DFT results

Within RPBE, a Ga-vacancy complex in α-Co (minimum-energy geometry along the jump path) is found to have a local magnetic moment on the solute atom of -0.1 Bohr magnetons and a total magnetization change on defect formation of -3.6 Bohr magnetons.

An O atom (bonded to 2 In, 1 Ga and 1 Zn; 3.69 Å from the defect) at an O vacancy with one H 4.0 Å away (charge -1; as H on metal; the missing O was bonded to 1 In, 1 Ga and 1 Zn; the metals nearest to the vacant site are Ga at 1.4 Å, In at 1.7 Å, Zn at 2.2 Å, Zn at 3.3 Å and In at 3.5 Å) in amorphous InGaZnO₄ was studied in HSE06 on r2SCAN geometries (remark: such values missed their lab check; a learned potential made the glass; metals trap two of the electrons, and in HSE06 such forms are almost never as stable as charge +1), where its ¹⁷O quadrupole coupling C_Q (eQV_zz/h) equals -2.63 MHz.

Within r2SCAN on HSE06 geometries, Mo on Zn's site in wurtzite ZnO [P63mc] (charge +2, spin 1, about C3v symmetry, nucleus: O with 3 Zn at 1.97 Å and 1 Mo at 2.19 Å, 2.19 Å from the atom with the most spin) (remark: in a test radical the isotropic part was over 25% off the all-electron value) is found to have an isotropic hyperfine interaction with the oxygen-17 nucleus of -1.10 MHz and an anisotropic part b of the ¹⁷O hyperfine interaction (A∥ = a_iso + 2b) of 1.01 MHz.

The band of the bend of CH bonded to two C and Ru (the 5th highest in wavenumber of 6 such; 7 modes per cell) at the reacting site after the step RuCp2 → C10H9Ru* + H* (RuCp2 dissociates at a C-H bond of a ring) on bare ruthenium (0001) substrate (1.0 nm² surface cell) was studied in GGA-PBEsol (remark: not checked against measurements; the product may have lower forms), where its IR intensity per cell with the field normal to the surface equals 5.4 km/mol.

The reaction Hf(OCH3)3* + F* → Hf vacancy + HfF(OCH3)3(g) at a top Hf atom (originally bonded to 6 F) on amorphous HfF4 (1.39 nm² cell) was studied in rev-vdW-DF2//r2SCAN+rVV10 (remark: not checked against measurements; one site of one small amorphous model), where its energy cost of releasing the etch product from the surface into the gas phase equals 3.14 eV.

Within RPBE, a 3-atom Sn cluster on TiN(111), with a full layer of F in the places of the next N (lowest form found, unreacted with the surface) (remark: the same calculation in r2SCAN+rVV10 missed its lab check; rests on an intact structure that is metastable against reacting with the surface; an idealized termination) is found to have a cluster binding energy per atom vs. separated adatoms on the surface (positive = bound) of 1.61 eV and a ΔE for detaching one adatom to infinite separation on the surface of 2.62 eV.

Within RPBE//r2SCAN+rVV10, initially bare 4H-SiC(112̄0) after adsorption of 7.5 HCl per nm² (1.07 nm² supercell) (remark: r2SCAN+rVV10 missed its lab check on level shifts) is found to have a modification-induced vacuum level shift, measured against the potential deep inside the slab of 0.44 eV.

Within HSE06 ΔSCF on r2SCAN+rVV10 geometries, a Cl atom (bonded to Si of the surface) of reacted MoO2Cl2 (split into ClMoO2 (on Si) and Cl (on Si)) on unpassivated Si(111) surface in the 2×2 adatom–rest-atom structure (surface coverage 0.65 nm⁻²) (remark: not checked against measurements; the real surface's full reconstruction is left out; other products may be lower; less sure, as electrons probably drifted into a level that the hole pulls down) is found to have an E_B(Cl 2p3/2) − E_B(Cl 2p3/2, Cl bonded to Mo in MoO₂Cl₂ gas) of -2.90 eV.